With HSE06 + Boltzmann transport with a constant mean free path, we obtain for Ti$_{2}$P (P-62m) (structure optimized with r2SCAN) (remark: the same calculation in r2SCAN missed its lab check) a single-band carrier concentration at 295 K from the absolute value of the mean R$_{H}$ of 1.24 ×10²² cm⁻³ and a ratio of Hall mobility to mean free path (in nm) at 295 K of 2.26 cm² V⁻¹ s⁻¹.
With PBEsol + Boltzmann transport with a constant mean free path, we obtain for V$_{5}$SiB$_{2}$ T2 phase (structure optimized with r2SCAN) (remark: the same calculation in r2SCAN missed its lab check) a single-band carrier concentration at 295 K from the absolute value of the mean R$_{H}$ of 1.54 ×10²² cm⁻³ and a ratio of Hall mobility to mean free path (in nm) at 295 K of 2.40 cm² V⁻¹ s⁻¹.
Calculations on Zr$_{3}$O (R32) (structure optimized with r2SCAN) with PBEsol + Boltzmann transport with a constant mean free path (remark: the same calculation in r2SCAN missed its lab check; so anisotropic that a polycrystal's value can lie far from the mean) yield a single-band carrier concentration at 295 K from the absolute value of the mean R$_{H}$ of 8.05 ×10²² cm⁻³ and a ratio of Hall mobility to mean free path (in nm) at 295 K of 0.208 cm² V⁻¹ s⁻¹.
With r2SCAN + spin-orbit coupling + Boltzmann transport with a constant mean free path, we obtain for Na$_{3}$AgIn$_{2}$ (Fd-3m) (structure optimized with r2SCAN) (remark: the same calculation in r2SCAN missed its lab check; may not be converged) a single-band carrier concentration at 295 K from the absolute value of the mean R$_{H}$ of 0.718 ×10²² cm⁻³ and a ratio of Hall mobility to mean free path (in nm) at 295 K of 2.53 cm² V⁻¹ s⁻¹.
With r2SCAN + spin-orbit coupling + Boltzmann transport with a constant mean free path, we obtain for YTe$_{3}$ (Cmcm) (relaxed using the r2SCAN functional, a the shortest axis and b the longest) (remark: the same calculation in r2SCAN missed its lab check; without dispersion, so weakly bound layers or chains may lie too far apart; so anisotropic that a polycrystal's value can lie far from the mean; numerically unsure, as it hardly conducts in one direction) a single-band carrier concentration at 295 K from the absolute value of the mean R$_{H}$ of 1.11 ×10²² cm⁻³.
With PBEsol + Boltzmann transport with a constant mean free path, we obtain for BaPtCd$_{2}$ (Cmcm) (relaxed using the r2SCAN functional, a the shortest axis and b the longest) (remark: the same calculation in r2SCAN missed its lab check; so anisotropic that a polycrystal's value can lie far from the mean) a single-band carrier concentration at 295 K from the absolute value of the mean R$_{H}$ of 4.03 ×10²² cm⁻³ and a ratio of Hall mobility to mean free path (in nm) at 295 K of 0.794 cm² V⁻¹ s⁻¹.
With PBEsol + Boltzmann transport with a constant mean free path, we obtain for Zr$_{5}$Te$_{4}$ (I4/m) (structure optimized with r2SCAN) (remark: the same calculation in r2SCAN missed its lab check) a single-band carrier concentration at 295 K from the absolute value of the mean R$_{H}$ of 2.88 ×10²² cm⁻³ and a ratio of Hall mobility to mean free path (in nm) at 295 K of 0.849 cm² V⁻¹ s⁻¹.
With HSE06 + Boltzmann transport with a constant mean free path, we obtain for Re$_{2}$C (P6$_{3}$/mmc) (structure optimized with r2SCAN) (remark: the same calculation in r2SCAN missed its lab check; so anisotropic that a polycrystal's value can lie far from the mean) a single-band carrier concentration at 295 K from the absolute value of the mean R$_{H}$ of 22.8 ×10²² cm⁻³ and a ratio of Hall mobility to mean free path (in nm) at 295 K of 0.245 cm² V⁻¹ s⁻¹.
With LAK + Boltzmann transport with a constant mean free path, we obtain for rocksalt SnSb (Fm-3m) (structure optimized with r2SCAN) (remark: the same calculation in r2SCAN missed its lab check; without dispersion, so weakly bound layers or chains may lie too far apart) a single-band carrier concentration at 295 K from the absolute value of the mean R$_{H}$ of 3.74 ×10²² cm⁻³ and a ratio of Hall mobility to mean free path (in nm) at 295 K of 1.63 cm² V⁻¹ s⁻¹.
Calculations on LaIr2Si2 (P4/nmm) (r2SCAN structure) with HSE06 + Boltzmann transport with a constant mean free path (remark: the same calculation in r2SCAN missed its lab check; so anisotropic that a polycrystal's value can lie far from the mean) yield a single-band carrier concentration at 295 K from the absolute value of the mean R$_{H}$ of 2.41 ×10²² cm⁻³ and a ratio of Hall mobility to mean free path (in nm) at 295 K of 1.70 cm² V⁻¹ s⁻¹.
With LAK + Boltzmann transport with a constant mean free path, we obtain for LiPtGa$_{2}$ (Fm-3m) (structure optimized with r2SCAN) (remark: the same calculation in r2SCAN missed its lab check) a single-band carrier concentration at 295 K from the absolute value of the mean R$_{H}$ of 2.99 ×10²² cm⁻³ and a ratio of Hall mobility to mean free path (in nm) at 295 K of 2.04 cm² V⁻¹ s⁻¹.
Calculations on Ir2Si (Pnma) (r2SCAN structure, axes b < a < c) with LAK + Boltzmann transport with a constant mean free path (remark: the same calculation in r2SCAN missed its lab check) yield a single-band carrier concentration at 295 K from the absolute value of the mean R$_{H}$ of 25.7 ×10²² cm⁻³ and a ratio of Hall mobility to mean free path (in nm) at 295 K of 0.134 cm² V⁻¹ s⁻¹.
Calculations on rocksalt LaS (structure optimized with r2SCAN) with PBEsol + Boltzmann transport with a constant mean free path (remark: the same calculation in r2SCAN missed its lab check; without dispersion, so weakly bound layers or chains may lie too far apart) yield a single-band carrier concentration at 295 K from the absolute value of the mean R$_{H}$ of 2.29 ×10²² cm⁻³ and a ratio of Hall mobility to mean free path (in nm) at 295 K of 2.39 cm² V⁻¹ s⁻¹.
Calculations on HgTaS$_{2}$ (R-3m) (structure optimized with r2SCAN) with r2SCAN + Boltzmann transport with a constant mean free path (remark: this method missed its lab check; without dispersion, so weakly bound layers or chains may lie too far apart; the lattice has imaginary phonons at 295 K in one or more functionals; so anisotropic that a polycrystal's value can lie far from the mean) yield a single-band carrier concentration at 295 K from the absolute value of the mean R$_{H}$ of 2.31 ×10²² cm⁻³ and a ratio of Hall mobility to mean free path (in nm) at 295 K of 1.35 cm² V⁻¹ s⁻¹.
With LAK + Boltzmann transport with a constant mean free path, we obtain for Pd$_{5}$HgP (P4/mmm) (structure optimized with r2SCAN) (remark: the same calculation in r2SCAN missed its lab check; the mean Hall coefficient's sign depends on the scattering that is assumed) a single-band carrier concentration at 295 K from the absolute value of the mean R$_{H}$ of 3.50 ×10²² cm⁻³ and a ratio of Hall mobility to mean free path (in nm) at 295 K of 1.27 cm² V⁻¹ s⁻¹.
Calculations on monoclinic Nb$_{6}$C$_{5}$ (at the r2SCAN equilibrium geometry, lattice constants ordered c < a < b) with r2SCAN + spin-orbit coupling + Boltzmann transport with a constant mean free path (remark: the same calculation in r2SCAN missed its lab check) yield a single-band carrier concentration at 295 K from the absolute value of the mean R$_{H}$ of 2.21 ×10²² cm⁻³ and a ratio of Hall mobility to mean free path (in nm) at 295 K of 1.71 cm² V⁻¹ s⁻¹.
With PBEsol + Boltzmann transport with a constant mean free path, we obtain for Ti2Ni-type Hf$_{2}$Co (structure optimized with r2SCAN) (remark: the same calculation in r2SCAN missed its lab check) a single-band carrier concentration at 295 K from the absolute value of the mean R$_{H}$ of 2.65 ×10²² cm⁻³ and a ratio of Hall mobility to mean free path (in nm) at 295 K of 0.923 cm² V⁻¹ s⁻¹.
Calculations on LaCoAl$_{4}$ (Pmma) (r2SCAN-relaxed structure, b < c < a) with r2SCAN + Boltzmann transport with a constant mean free path (remark: this method missed its lab check; the bands' parts of the mean Hall coefficient nearly cancel, so unequal scattering could change even its sign) yield a single-band carrier concentration at 295 K from the absolute value of the mean R$_{H}$ of 3.25 ×10²² cm⁻³ and a ratio of Hall mobility to mean free path (in nm) at 295 K of 0.307 cm² V⁻¹ s⁻¹.
Calculations on KCu$_{4}$Se$_{3}$ (P4/mmm) (structure optimized with r2SCAN) with HSE06 + Boltzmann transport with a constant mean free path (remark: the same calculation in r2SCAN missed its lab check; so anisotropic that a polycrystal's value can lie far from the mean) yield a single-band carrier concentration at 295 K from the absolute value of the mean R$_{H}$ of 0.622 ×10²² cm⁻³ and a ratio of Hall mobility to mean free path (in nm) at 295 K of 3.06 cm² V⁻¹ s⁻¹.
Calculations on Ca$_{3}$Ag$_{8}$ (Im-3m) (structure optimized with r2SCAN) with r2SCAN + Boltzmann transport with a constant mean free path (remark: this method missed its lab check; the bands' parts of the mean Hall coefficient nearly cancel, so unequal scattering could change even its sign) yield a single-band carrier concentration at 295 K from the absolute value of the mean R$_{H}$ of 1.70 ×10²² cm⁻³ and a ratio of Hall mobility to mean free path (in nm) at 295 K of 1.79 cm² V⁻¹ s⁻¹.
Calculations on NiZnSb (F-43m) (structure optimized with r2SCAN) with PBEsol + Boltzmann transport with a constant mean free path (remark: the same calculation in r2SCAN missed its lab check) yield a single-band carrier concentration at 295 K from the absolute value of the mean R$_{H}$ of 3.42 ×10²² cm⁻³ and a ratio of Hall mobility to mean free path (in nm) at 295 K of 1.84 cm² V⁻¹ s⁻¹.
With r2SCAN + spin-orbit coupling + Boltzmann transport with a constant mean free path, we obtain for LuNiAl4 (Cmcm) (r2SCAN structure, axes a < c < b) (remark: the same calculation in r2SCAN missed its lab check; so anisotropic that a polycrystal's value can lie far from the mean) a single-band carrier concentration at 295 K from the absolute value of the mean R$_{H}$ of 2.80 ×10²² cm⁻³ and a ratio of Hall mobility to mean free path (in nm) at 295 K of 1.34 cm² V⁻¹ s⁻¹.
With r2SCAN + Boltzmann transport with a constant mean free path, we obtain for Rh$_{3}$Se$_{8}$ (R-3) (structure optimized with r2SCAN) (remark: this method missed its lab check; so anisotropic that a polycrystal's value can lie far from the mean) a single-band carrier concentration at 295 K from the absolute value of the mean R$_{H}$ of 0.391 ×10²² cm⁻³ and a ratio of Hall mobility to mean free path (in nm) at 295 K of 4.35 cm² V⁻¹ s⁻¹.
With r2SCAN + Boltzmann transport with a constant mean free path, we obtain for LaNi$_{5}$P$_{3}$ (Cmcm) (relaxed using the r2SCAN functional, a the shortest axis and b the longest) (remark: this method missed its lab check) a single-band carrier concentration at 295 K from the absolute value of the mean R$_{H}$ of 3.97 ×10²² cm⁻³ and a ratio of Hall mobility to mean free path (in nm) at 295 K of 0.876 cm² V⁻¹ s⁻¹.
With PBEsol + Boltzmann transport with a constant mean free path, we obtain for Zr$_{5}$Al$_{4}$ (P6$_{3}$/mcm) (structure optimized with r2SCAN) (remark: the same calculation in r2SCAN missed its lab check; so anisotropic that a polycrystal's value can lie far from the mean) a single-band carrier concentration at 295 K from the absolute value of the mean R$_{H}$ of 1.82 ×10²² cm⁻³ and a ratio of Hall mobility to mean free path (in nm) at 295 K of 1.81 cm² V⁻¹ s⁻¹.
With r2SCAN + spin-orbit coupling + Boltzmann transport with a constant mean free path, we obtain for YNi$_{2}$B$_{2}$C (I4/mmm) (structure optimized with r2SCAN) (remark: the same calculation in r2SCAN missed its lab check) a single-band carrier concentration at 295 K from the absolute value of the mean R$_{H}$ of 2.47 ×10²² cm⁻³ and a ratio of Hall mobility to mean free path (in nm) at 295 K of 2.51 cm² V⁻¹ s⁻¹.
Calculations on Nb$_{7}$Ru$_{6}$B$_{8}$ (P6/m) (structure optimized with r2SCAN) with HSE06 + Boltzmann transport with a constant mean free path (remark: the same calculation in r2SCAN missed its lab check; so anisotropic that a polycrystal's value can lie far from the mean) yield a single-band carrier concentration at 295 K from the absolute value of the mean R$_{H}$ of 1.49 ×10²² cm⁻³ and a ratio of Hall mobility to mean free path (in nm) at 295 K of 1.71 cm² V⁻¹ s⁻¹.
With r2SCAN + spin-orbit coupling + Boltzmann transport with a constant mean free path, we obtain for Y$_{5}$Ru$_{2}$ (C2/c) (r2SCAN-relaxed structure, b < c < a) (remark: the same calculation in r2SCAN missed its lab check) a single-band carrier concentration at 295 K from the absolute value of the mean R$_{H}$ of 0.870 ×10²² cm⁻³ and a ratio of Hall mobility to mean free path (in nm) at 295 K of 2.13 cm² V⁻¹ s⁻¹.
Calculations on half-Heusler MgPtSb (structure optimized with r2SCAN) with LAK + Boltzmann transport with a constant mean free path (remark: the same calculation in r2SCAN missed its lab check) yield a single-band carrier concentration at 295 K from the absolute value of the mean R$_{H}$ of 2.45 ×10²² cm⁻³ and a ratio of Hall mobility to mean free path (in nm) at 295 K of 2.21 cm² V⁻¹ s⁻¹.
Calculations on TaCoB$_{2}$ (Pnma) (DFT-r2SCAN optimised structure, b$_{0}$ < a$_{0}$ < c$_{0}$) with r2SCAN + spin-orbit coupling + Boltzmann transport with a constant mean free path (remark: the same calculation in r2SCAN missed its lab check) yield a single-band carrier concentration at 295 K from the absolute value of the mean R$_{H}$ of 1.56 ×10²² cm⁻³ and a ratio of Hall mobility to mean free path (in nm) at 295 K of 1.26 cm² V⁻¹ s⁻¹.
With HSE06 + Boltzmann transport with a constant mean free path, we obtain for LuPd$_{2}$Si$_{2}$ (I4/mmm) (structure optimized with r2SCAN) (remark: the same calculation in r2SCAN missed its lab check) a single-band carrier concentration at 295 K from the absolute value of the mean R$_{H}$ of 10.6 ×10²² cm⁻³ and a ratio of Hall mobility to mean free path (in nm) at 295 K of 0.528 cm² V⁻¹ s⁻¹.
Calculations on LiSrGe$_{2}$ (Pnma) (DFT-r2SCAN optimised structure, b$_{0}$ < a$_{0}$ < c$_{0}$) with HSE06 + Boltzmann transport with a constant mean free path (remark: the same calculation in r2SCAN missed its lab check; so anisotropic that a polycrystal's value can lie far from the mean) yield a single-band carrier concentration at 295 K from the absolute value of the mean R$_{H}$ of 1.62 ×10²² cm⁻³ and a ratio of Hall mobility to mean free path (in nm) at 295 K of 1.20 cm² V⁻¹ s⁻¹.